Calculated properties

GGA-PBEsol gives a substitutional Sc impurity in bcc Fe (1 in 32) a density of states within about 0.4 eV of the Fermi level of 0.949 states/eV per atom, a spin polarisation near the Fermi level of 29.35 %, a net spin moment of the cell of 65.95 μB and a largest spin moment on one atom of 2.235 μB.
WC predicts that a neutral O interstitial in Sc4CdZnO8 in F-43m (28-atom cell) has a calculated widest gap near the Fermi level of 2.592 eV and a calculated gap between filled and empty levels of 2.592 eV.
r2SCAN+rVV10 gives substitutional Ge on the Nb site in A15 Nb3Sn in Pm-3n (1 in 24) a substitution energy of 0.16 eV.
HSE06 hybrid DFT predicts that substitutional Co on the Si site (next to 1 Ge, 2 Si and 1 Sn) in ordered Si0.5Ge0.375Sn0.125 in Cmm2 (1 in 16) (remark: doubtful: the moment doesn't fit the electron count, so bands are partly filled on this k-mesh) has a calculated gap between filled and empty levels of 0.000 eV, a net spin moment of the cell of 1.502 μB and a largest spin moment on one atom of 1.856 μB.
AM05 predicts that Ir substituting for Cd in wurtzite CdS in P63mc (1 in 18) (remark: doubtful: it includes the strain energy of another functional's geometry) has a substitution energy of 3.71 eV.
DFT-LDA gives substitutional Sc on the Al site in high-temperature hexagonal BaAl2O4 (1 in 12) (remark: doubtful: it includes the strain energy of another functional's geometry) a substitution energy of -0.19 eV.
r2SCAN+D4 predicts that a neutral In vacancy (site 4 of 4) in In4GaAl3N8 in Cm (32-atom cell) has a calculated widest gap near the Fermi level of 0.540 eV and a calculated gap between filled and empty levels of 0.540 eV.
GGA-PBEsol gives a SrMoF6(1 1 0) slab in Fm-3m (9.2 Å film) a net magnetic moment of 0.25 μB/atom.
GGA-PBEsol predicts that substitutional Lu on the Nb site in CuAu-type NbIr (1 in 16) has a density of states within about 0.4 eV of the Fermi level of 0.827 states/eV per atom.
GGA-PBEsol predicts that substitutional Bi on the Pb site in PbS in P6_3/mmc (1 in 18) has a substitution energy of 0.76 eV.
GGA-PBEsol predicts that neutral Ga on the Au site in SrAu2ZnGa in I-4m2 (25-atom cell, from the pure elements) has a formation energy of 0.22 eV.
optPBE-vdW predicts that SnGeSi4 in I-4m2 has a hole mass (harmonic mean over directions) of 0.158 m_e.
rVV10 predicts that IrNi3Se8 in P-3m1 has a lowest optical phonon at the zone centre (negative if imaginary) of 92.52 cm⁻¹.
PET-OMAD-S (machine-learned potential) gives a Ta3Mo(0 0 1) slab in Imma (9.2 Å film) a surface energy of 2.59 J/m2.
DFT-LDA gives a film with its surfaces parallel to the (010) planes of W5Ag (about 14 Å thick ({100} on the underlying cubic axes), with Ta for the outermost W) a calculated band gap of 0.00 eV.
r2SCAN meta-GGA predicts that substitutional Hf on the Sc site (site 1 of 3) in Sc3MnS6 in R3 (1 in 9) has a lattice constant a of 6.381 Å, a lattice constant c of 17.46 Å, a mean distance from the doped site to its 6 nearest neighbours of 2.541 Å and a change in volume per atom of 0.792 %.
DFT-LDA gives substitutional Sb on the Te site (3-fold site) in BaYAgTe3 in Cmcm (1 in 18) (remark: doubtful: it includes the strain energy of another functional's geometry) a substitution energy of 1.63 eV.
EAM (force field) gives a Ni7Cu2(11-20) slab in P-31m (8.5 Å film) a surface energy of 3.23 J/m2.
r2SCAN meta-GGA predicts that a C40 NbGe2(0001) slab (13.5 Å film) has a density of states within about 0.2 eV of the Fermi level of 0.645 states/eV per atom.
HSE06 hybrid DFT gives the (010) surface of Ga3Al2N2P3 in Cm (3.6 Å film) a surface energy of 0.64 J/m2.
HSEsol predicts that a neutral Mo-on-Mn antisite in V2MoMn in P4/mmm (32-atom cell) has a density of states within about 0.4 eV of the Fermi level of 0.472 states/eV per atom.
GGA-PBEsol gives substitutional Pb on the Al site in Rh3Ga2Al2 in R-3m (1 in 8) a density of states within about 0.4 eV of the Fermi level of 0.411 states/eV per atom.
TASK gives substitutional Sn on the Ta site (site 2 of 2) in HfTa2NbC4 in Pmm2 (1 in 8) a density of states within about 0.4 eV of the Fermi level of 0.265 states/eV per atom.
r2SCAN meta-GGA gives substitutional Ge on the Bi site in Na2TaBiO6 in R3 (1 in 4) a lattice constant a of 5.511 Å, a lattice constant c of 13.64 Å, a mean distance from the doped site to its 6 nearest neighbours of 1.910 Å and a change in volume per atom of -3.431 %.